Simulation summary

Task: estimate the PBE0-D3(BJ) result for the gas-phase reaction Sb(vinyl)3 → SbH(vinyl)2 + C2H2.
Answer: absolute value of the TS imaginary frequency 754 1/cm, interatomic distance between carbon and hydrogen in the transition state, for the bond that breaks 1.330 Å, interatomic distance between antimony and carbon in the transition state, for the bond that breaks 2.949 Å and internuclear distance of the partially formed Sb-H bond in the activated complex 1.969 Å

Q: What does PBE0-D3(BJ) give for the gas-phase reaction TiCp2Me2 + SiH4 → TiCp2HMe + SiH3Me?
A: The absolute value of the TS imaginary frequency is 121 1/cm, the interatomic distance between silicon and hydrogen in the transition state, for the bond that breaks is 1.540 Å, the interatomic distance between titanium and carbon in the transition state, for the bond that breaks is 2.428 Å, the internuclear distance of the partially formed Ti-H bond in the activated complex is 1.778 Å and the internuclear distance of the partially formed C-Si bond in the activated complex is 2.295 Å.

Task: estimate the PBE0-D3(BJ) result for the gas-phase reaction SiI3N(CH3)2 → SiIN(CH3)2 + I2.
Answer: transition-state imaginary frequency, given as a positive number 216 1/cm, shortest Si-I distance in the transition state (breaking bond) 2.399 Å, longest Si-I distance in the transition state (breaking bond) 3.821 Å and length of the forming I-I bond at the TS 3.678 Å

Q: What does PBE0-D3(BJ) give for the gas-phase reaction SnH3(SiH3) → SnH2 + SiH4?
A: The absolute value of the TS imaginary frequency is 419 1/cm, the interatomic distance between tin and hydrogen in the transition state, for the bond that breaks is 1.906 Å, the interatomic distance between tin and silicon in the transition state, for the bond that breaks is 2.609 Å and the internuclear distance of the partially formed Si-H bond in the activated complex is 1.804 Å.

Task: estimate the PBE0-D3(BJ) result for the gas-phase reaction TaCl5 + H2 → TaHCl4 + HCl.
Answer: absolute value of the TS imaginary frequency 218 1/cm, length of the cleaving H-H bond at the saddle point 1.170 Å, interatomic distance between tantalum and chlorine in the transition state, for the bond that breaks 2.779 Å, internuclear distance of the partially formed Cl-H bond in the activated complex 1.421 Å and internuclear distance of the partially formed Ta-H bond in the activated complex 1.821 Å

Task: estimate the PBE0-D3(BJ) result for the gas-phase reaction AlH2(iBu) → AlH + isobutane.
Answer: absolute value of the TS imaginary frequency 1228 1/cm, interatomic distance between aluminum and hydrogen in the transition state, for the bond that breaks 1.578 Å, interatomic distance between aluminum and carbon in the transition state, for the bond that breaks 2.208 Å and internuclear distance of the partially formed C-H bond in the activated complex 1.738 Å

Task: estimate the PBE0-D3(BJ) result for the gas-phase reaction MoO2HCl → MoO2 + HCl.
Answer: absolute value of the TS imaginary frequency 499 1/cm, interatomic distance between molybdenum and hydrogen in the transition state, for the bond that breaks 2.482 Å, interatomic distance between molybdenum and chlorine in the transition state, for the bond that breaks 2.539 Å and internuclear distance of the partially formed Cl-H bond in the activated complex 1.320 Å

Task: estimate the PBE0-D3(BJ) result for the gas-phase reaction Ni(dmap)2 + H2O → Ni(OH)(dmap) + Hdmap (dmap: 1-dimethylamino-2-propoxo) (remark: a ground state's spin is unsure).
Answer: absolute value of the TS imaginary frequency 424 1/cm, interatomic distance between oxygen and hydrogen in the transition state, for the bond that breaks 1.295 Å, interatomic distance between nickel and oxygen in the transition state, for the bond that breaks 2.151 Å, internuclear distance of the partially formed O-H bond in the activated complex 1.128 Å and internuclear distance of the partially formed Ni-O bond in the activated complex 2.111 Å

Task: estimate the PBE0-D3(BJ) result for the gas-phase reaction AlH3(NEtMe2) → AlH(NEtMe2) + H2.
Answer: absolute value of the TS imaginary frequency 1224 1/cm, shortest Al-H distance in the transition state (breaking bond) 1.608 Å, longest Al-H distance in the transition state (breaking bond) 1.810 Å and transition-state H-H bond length (bond being formed) 1.202 Å

Q: What does PBE0-D3(BJ) give for the gas-phase reaction InH2(NCO) → InH + HNCO?
A: The absolute value of the TS imaginary frequency is 1253 1/cm, the interatomic distance between indium and hydrogen in the transition state, for the bond that breaks is 1.764 Å, the interatomic distance between indium and nitrogen in the transition state, for the bond that breaks is 2.351 Å and the internuclear distance of the partially formed N-H bond in the activated complex is 1.526 Å.

Q: What does PBE0-D3(BJ) give for the gas-phase reaction TaCl5 + H2S → TaCl4(SH) + HCl?
A: The absolute value of the TS imaginary frequency is 286 1/cm, the interatomic distance between sulfur and hydrogen in the transition state, for the bond that breaks is 1.767 Å, the interatomic distance between tantalum and chlorine in the transition state, for the bond that breaks is 2.714 Å, the internuclear distance of the partially formed Cl-H bond in the activated complex is 1.457 Å and the internuclear distance of the partially formed Ta-S bond in the activated complex is 2.538 Å.

Task: estimate the PBE0-D3(BJ) result for the gas-phase reaction Si(OMe)3(OiPr) → Si(OH)(OMe)3 + propene.
Answer: absolute value of the TS imaginary frequency 1553 1/cm, interatomic distance between carbon and hydrogen in the transition state, for the bond that breaks 1.268 Å, interatomic distance between oxygen and carbon in the transition state, for the bond that breaks 2.120 Å and internuclear distance of the partially formed O-H bond in the activated complex 1.421 Å

Q: What does PBE0-D3(BJ) give for the gas-phase reaction Ti(NMe2)4 + H2O → Ti(NMe2)3(OH) + HNMe2?
A: The absolute value of the TS imaginary frequency is 515 1/cm, the interatomic distance between oxygen and hydrogen in the transition state, for the bond that breaks is 1.108 Å, the interatomic distance between titanium and nitrogen in the transition state, for the bond that breaks is 2.101 Å, the internuclear distance of the partially formed N-H bond in the activated complex is 1.405 Å and the internuclear distance of the partially formed Ti-O bond in the activated complex is 2.262 Å.

Task: estimate the PBE0-D3(BJ) result for the gas-phase reaction SiF3(NHtBu) → SiF3(NH2) + Me2C=CH2.
Answer: absolute value of the TS imaginary frequency 1376 1/cm, interatomic distance between carbon and hydrogen in the transition state, for the bond that breaks 1.232 Å, interatomic distance between nitrogen and carbon in the transition state, for the bond that breaks 2.353 Å and internuclear distance of the partially formed N-H bond in the activated complex 1.569 Å

Task: estimate the PBE0-D3(BJ) result for the gas-phase reaction BCl2(NMe2) → BHCl2 + MeN=CH2.
Answer: absolute value of the TS imaginary frequency 472 1/cm, interatomic distance between carbon and hydrogen in the transition state, for the bond that breaks 1.841 Å, interatomic distance between boron and nitrogen in the transition state, for the bond that breaks 1.632 Å and internuclear distance of the partially formed B-H bond in the activated complex 1.259 Å

Task: estimate the PBE0-D3(BJ) result for the gas-phase reaction InF3 + H2S → InF2(SH) + HF.
Answer: absolute value of the TS imaginary frequency 623 1/cm, interatomic distance between sulfur and hydrogen in the transition state, for the bond that breaks 1.522 Å, interatomic distance between indium and fluorine in the transition state, for the bond that breaks 2.085 Å, internuclear distance of the partially formed F-H bond in the activated complex 1.329 Å and internuclear distance of the partially formed In-S bond in the activated complex 2.546 Å